According to PBE+D3(BJ), ZrSeTe in P3m1 has a V/N of 26.5 Å^3/atom.

At the rev-vdW-DF2 level, a 2D slab of SnPtS4 in P2/m (2 layers thick) shows a computed energy gap of 1.25 eV.

According to PBE+D3(BJ), a neutral missing S atom (site 1 of 2) in 3R-MoS2 (+1.5% biaxial strain in the (0001) plane, 36-atom supercell) has an average outward breathing displacement of the defect's nearest neighbours of -0.008 Å and a maximum change in position of a host atom of 0.077 Å.

At the DFT-PBEsol level, Ti substituting for Zr in ordered Hf0.5Zr0.5N in P-6m2 (sublattice concentration 1/9) shows a density of states within about 0.4 eV of the Fermi energy of 0.257 states/eV per atom.

At the DFT-PBEsol level, the (110) surface of rock-salt BaTe in Fm-3m (9.8 Å film) shows a CBM depth below vacuum of 2.57 eV. When BaTe (cubic, Fm-3m) is measured, the electron affinity is 1.43 eV (298 K).

According to DFT-PBE, a PtNiSi2(110) slab in P4mm (d_slab = 4.6 Å) has a computed energy gap of 0.00 eV.

According to DFT-PBEsol, an ordered Hf0.5Zr0.5O2(100) slab in Pmmn (d_slab = 3.6 Å) has an ionization potential of 6.14 eV.

According to DFT-PBEsol, an ordered Sn0.5Ge0.5O2(100) slab in P-42_1m (d_slab = 6.9 Å) has a specific surface energy of 1.13 J/m2.

According to MACE-MPA-0 (machine-learned potential), the (10-10) surface of FePd in P63/mmc (9.3 Å film) has a specific surface energy of 1.46 J/m2.

At the PBE+D3(BJ) level, an A-type Lu2O3(0001) slab (d_slab = 11.5 Å) (remark: doubtful: it includes the strain energy of another functional's geometry) shows a specific surface energy of 1.04 J/m2.

At the PBE+D2 level, Te substituting for I (site 2 of 2) in Ru2Br3I3 in Amm2 (16.7% Te) shows a density of states within about 0.4 eV of the Fermi energy of 0.676 states/eV per atom.

According to DFT-PBE, the (11-20) surface of MgZn3O4 in R3m (6.4 Å film) (remark: doubtful: it includes the strain energy of another functional's geometry) has a specific surface energy of 1.03 J/m2.

At the DFT-r2SCAN level, the (010) surface of In2GaAs2Sb in Imm2 (19.3 Å film) shows a specific surface energy of 0.59 J/m2.

According to DFT-HSE06, a neutral S vacancy (site 4 of 7) in W2Mo2SeS7 in Cm (24-atom cell) has a computed largest gap near E_F of 1.060 eV and a computed gap between the highest occupied and lowest unoccupied levels of 1.060 eV.

According to DFT-PBEsol, an InGaNSb(11-20) slab in R3m (d_slab = 7.8 Å) has an ionization potential of 4.47 eV.

According to TASK, N substituting for O (site 1 of 3) in HfGe3O8 in Cmmm (dopant: N, 12.5%) has a total magnetization of the cell of 1 μ_B and a maximum atom-resolved spin moment of 0.390 μ_B.

According to DFT-PBE, the (010) surface of TiNbMo2 in Imm2 (8.8 Å film) (remark: doubtful: it includes the strain energy of another functional's geometry) has a specific surface energy of 2.37 J/m2.

According to DFT (LDA), an InAl2P2As(11-20) slab in P3m1 (d_slab = 8.0 Å) has a CBM depth below vacuum of 4.28 eV.

According to r2SCAN+D3(BJ), the (010) surface of Ga3AlN2P2 in Cm (3.5 Å film) (remark: doubtful: it includes the strain energy of another functional's geometry) has a specific surface energy of 0.83 J/m2.

At the DFT (LDA) level, a 2D slab of 2H-SnS2 (4 layers thick) shows a CBM depth below vacuum of 5.69 eV. When SnS2 (P-3m1) is measured, the electron affinity is 4.16 eV (single crystal, 300 K, slight surface contamination, possible band bending, XPS and IPES).

At the DFT-PBEsol level, phenacite-type Ge3N4 shows a computed largest gap near E_F of 2.225 eV and a computed gap between the highest occupied and lowest unoccupied levels of 2.225 eV.

At the DFT-PBEsol level, MgGeP2 in I-42d shows a computed energy gap of 1.29 eV. In experiments on MgGeP2 (sphalerite, F-43m), the band gap is 2.0 eV.

At the DFT (LDA) level, MgZnIn4O8 in F-43m shows an arithmetic mean of the Voigt and Reuss shear moduli of 63.08 GPa, a polycrystalline Young's modulus (Hill) of 167.0 GPa, an ω_max(Γ) of the simulation cell of 595.7 1/cm, an energy relative to the composition-weighted average of MgIn2O4 and ZnIn2O4 in their Fd-3m forms of -0.984 meV atom⁻¹, a Poisson's ratio (Voigt–Reuss–Hill average) of 0.324 and a speed of sound (longitudinal, polycrystalline) of 6.103 km/s.

At the CHGNet 0.3.0 (machine-learned potential) level, TaNbV2O8 in P-1 shows a V/N of 11.6 Å^3/atom.